Simulation summary

When one impact of a neutral 15 eV Ar atom on Si(100)-(2×1) surface with all dimers doubly occupied by F (one per dimer atom) (incident along the normal, on a line that passes 1.31 Å from Si 2.5 Å below the top and 0.63 Å from Si 3.9 Å below the top, slab at 0 K, depths below the host's highest atom, negative above it) is calculated with r2SCAN molecular dynamics (remark: one trajectory, not a mean), the gain in potential energy (at 1.3 fs) is -0.02 eV, the gain in potential energy (at 8.9 fs) is 0.07 eV, the gain in potential energy (at 16.6 fs) is 0.46 eV, the gain in potential energy (at 24.4 fs) is 1.12 eV, the gain in potential energy (at 32.5 fs) is 1.07 eV and the gain in potential energy (at 40.5 fs) is 0.95 eV.
When Si-Si oxidation in the Si(SiH3)F2-SiH3 silicon cluster model by HOCl(aq) (3 additional explicit water molecules, 1 M etchant, stepwise oxidation) is calculated with r2SCAN-D4/SMD//B3LYP-D4 (remark: this method missed its lab check), the Gibbs energy barrier at 25 °C (largest rise from the reactants or any minimum reached first) is 24.2 kJ/mol and the log10 of the Eyring rate per bond in s⁻¹ (25 °C, 1 mol/L of etchant) is 8.5.
When the reaction NH3(g) → NH2* + H* (dissociative adsorption; NH2 goes to the In atom and H to the N atom) at two bonded surface atoms (bare In and bare N) on InN(10-10) surface without adsorbates (1.61 nm² surface cell) is calculated with HSE06-D3(BJ)//r2SCAN+rVV10 (remark: not checked against measurements), the adsorption energy before reaction (negative if bound) is -1.46 eV and the reaction energy (from the separated reactants to the product) is -2.25 eV.
When an In atom (neighbours O at 2.07, 2.08, 2.12, 2.13 and 2.27 Å; nearest metal In at 3.21 Å) in amorphous In-Ga-Zn oxide (In:Ga:Zn = 3:1:1) (defect-free, quenched sample 2) is calculated with DFT (r2SCAN) (remark: not checked against measurements; a learned potential made the glass), the initial-state In 1s binding-energy shift (relative to its element's mean in the defect-free film) is -0.16 eV.
We ran optB88-vdW//rev-vdW-DF2 on the reaction SiCl3CH3* → CH3* + SiCl3* on W(110) (remark: not checked against measurements) and found that its reaction energy (each species adsorbed separately) is -1.49 eV.
When perovskite-structured BaCeO3 (Pnma, fully optimized at zero pressure) is calculated with r2SCAN+rVV10 (remark: not checked against measurements), the share of O in the valence band edge is 0.72, the share of Ce in the valence band edge is 0.26 and the share of Ce in the conduction band edge is 1.
We ran hybrid DFT (HSE06) on Sn on B's site in cubic BAs [F-43m] (charge +1) (remark: from a small supercell, whose images affect the defect strongly) and found that its distance from Sn to As (the 4 nearest As) is 2.41 Å and its stretching force constant between Sn and As (the 4 nearest As) is 14.5 eV/Å².
When solid Cu(tfac)2 (P-1 phase, molecular solid, 1 formula unit in each primitive cell) is calculated with r2SCAN-D4//rev-vdW-DF2 (remark: the same calculation in rev-vdW-DF2 missed its lab check on differences between like compounds), the static sublimation energy (no vibrations) is 130.4 kJ/mol, the sublimation enthalpy at 298 K is 123.9 kJ/mol and the D4 dispersion part of the static sublimation energy is 66.2 kJ/mol.
When gaseous InF2(OCH3) is calculated with rev-vdW-DF2//r2SCAN+rVV10 (remark: only r2SCAN+rVV10 has a lab check's verdict), the dimerisation energy (per dimer, negative if bound) is -2.16 eV.
We ran hybrid DFT (HSE06) on Fe migration by the interstitial mechanism in beta-Ga2O3 [C2/m] (path: the lowest for long-range travel along one line, charge +3) (remark: a rival form or path lies close; the supercell may bias an open shell's anisotropy; not checked against measurements) and found that its slope of the migration barrier with tensile biaxial strain in the (001) plane is -22 meV/% and its slope of the migration barrier with tensile strain under uniaxial stress along [100] is 11 meV/%.
When InF3 + Si2H6 → In(SiH3)F2 + SiH3F (silylation, gas phase) is calculated with transition-state theory with Eckart tunneling on PW6B95-D3(BJ)//ωB97X-D3(BJ) (remark: not checked against measurements), the log10 of the rate constant in cm³ molecule⁻¹ s⁻¹ (100 °C, high-pressure limit) is -15.4, the log10 of the rate constant in cm³ molecule⁻¹ s⁻¹ (200 °C, high-pressure limit) is -15.2, the log10 of the rate constant in cm³ molecule⁻¹ s⁻¹ (300 °C, high-pressure limit) is -15.0 and the log10 of the rate constant in cm³ molecule⁻¹ s⁻¹ (400 °C, high-pressure limit) is -14.9.
When oxygen vacancy with incorporated hydrogen near the interface between amorphous HfO2 and the amorphous In3GaZn2O8 beneath it (d_int = 1.2 Å (in a-In3GaZn2O8, from interface #1)) is calculated with DFT (r2SCAN) (remark: one site in one model; the glass itself may hold the carrier; the passivant doesn't stay bonded at the defect; a nearby site is lower; a lower state of another sort isn't counted; includes a wider rearrangement of the stack; its depth differs with its charge; the same calculation in HSE06 missed its lab check), the transition level above valence band of amorphous In3GaZn2O8 (+3/+2) is 0.37 eV.
When substitutional F on the O site in amorphous Ga-Zn-O (Ga:Zn = 2:1) (at an O site originally bonded to Zn at 1.93 Å, Ga at 1.93 Å, Ga at 1.95 Å, Zn at 2.08 Å, Fermi level at the conduction band minimum, against ½F2 and ½O2) is calculated with HSE06 (relaxed in HSE06) (remark: a learned potential made the glass; not checked against measurements; one site in one model; may include the glass's own relaxation), the formation energy (charge +1) is -0.07 eV and the formation energy (charge -1) is 0.19 eV.
We ran DFT (r2SCAN) on vacancy-compensated Ti-doped zinc-blende Al0.75Sc0.25N (Ti on 18.8% and vacancies on 6.25% of cation sites) (cell and ions relaxed to zero stress, single Al24Sc12Ti9N48 SQS cell) (remark: not checked against measurements) and found that its energy relative to the wurtzite phase is 118.1 meV per formula unit.
We ran PBE0-D3(BJ)//ωB97X-D3(BJ) on the gas-phase dissociative ionization e⁻ + ScCl2(NHMe) → ScCl(NHMe)⁺ + Cl + 2 e⁻ (remark: not checked against measurements) and found that its thermochemical threshold energy at 0 K is 11.48 eV.
When an O atom (bonded to 1 In and 2 Zn at 1.89 to 2.12 Å) in amorphous In-Zn oxide (In:Zn = 1:3) (defect-free, quenched sample 4) is calculated with DFT (r2SCAN) (remark: such values missed their lab check; a learned potential made the glass), the quadrupole coupling C_Q of ¹⁷O is -3.69 MHz and the field-gradient asymmetry η is 0.51.
When the ligand-exchange reaction [Cu(C3H4N2)(H2O)3]⁺ + C3H4N2 → [Cu(C3H4N2)2]⁺ + 3 H2O in aqueous solution (ligand, in any protonation state: pyrazole) is calculated with LC-ωPBE-D3(BJ)/SMD//B3LYP-D4 with no outer waters (remark: the same calculation in ωB97M-V/SMD missed its lab check; the method's mean absolute error on like measurements is 8.8 log units), the log10 of the binding constant at 25 °C is 8.5.
We ran PBE0-D3(BJ)//ωB97X-D3(BJ) on the gas-phase dissociation SiMe(NH2)3 → SiMe(NH2)2 + NH2 (remark: not checked against measurements) and found that its bond dissociation energy at 0 K is 4.56 eV.
We ran optB88-vdW//rev-vdW-DF2 on CH2CNHCH2* on Rh(111) (remark: the same calculation in rev-vdW-DF2 missed its lab check) and found that its formation energy (against CH4(g), NH3(g) and H2(g)) is 2.61 eV.
We ran ωB97M-V//ωB97X-D3(BJ) on the metathesis reaction HfCl4 + Zn(C2H5)2 → Hf(C2H5)Cl3 + Zn(C2H5)Cl in the gas phase (remark: not checked against measurements) and found that its reaction enthalpy at 298 K is 19.1 kJ/mol, its Gibbs energy of reaction at 100 °C and 1 bar is 12.7 kJ/mol, its Gibbs energy of reaction at 200 °C and 1 bar is 11.1 kJ/mol, its Gibbs energy of reaction at 300 °C and 1 bar is 9.4 kJ/mol and its Gibbs energy of reaction at 400 °C and 1 bar is 7.8 kJ/mol.
We ran PBEsol ΔSCF on r2SCAN+rVV10 geometries on a surface Co atom (bonded to H and 9 Co, and to Si of the adsorbate; 0.1 Å above the adsorbate-free surface's top heavy atom) beside reacted SiHCl3 (split into Cl2Si (on Co), H (on Co) and Cl (on Co)) on bare Co(0001) (coverage 1.19 per nm²) (remark: its lab check passed, but had no case like this; its calibration, in a metal, may not carry over; other products may be lower; about the mean of a spin-split line) and found that its core-level Co 2p3/2 binding energy (from the Fermi level, calibrated to one measured line) is 778.27 eV.
We ran r2SCAN-D4/SMD//B3LYP-D4 on HF2⁻-mediated Si–N bond breaking in the Si(NH2)3-N(SiH3)2 cluster model of silicon nitride in water (extra explicit waters: 3, etchant: 1 M, mechanism: associative, path: alternative to the lowest found) (remark: this method missed its lab check; ωB97M-V's Si-N barriers are far below those from measured etch rates) and found that its Gibbs energy barrier at 25 °C (largest rise from the reactants or any minimum reached first) is 78.5 kJ/mol.
We ran DFT (PBEsol) on Pt5Al3 [Pbam] (DFT-r2SCAN optimised structure, c0 < a0 < b0) and found that its mean Fermi velocity is 5.35 ×10⁵ m/s.
We ran optB88-vdW//rev-vdW-DF2 on the reaction cyclo[CH(Si)CHCHCHCH]* → (Cp)* + Si* on Ni-terminated δ-Ni2Si(100) (axes b < a < c) (remark: not checked against measurements; the surface itself rearranges) and found that its reaction energy (each species adsorbed separately) is 0.26 eV.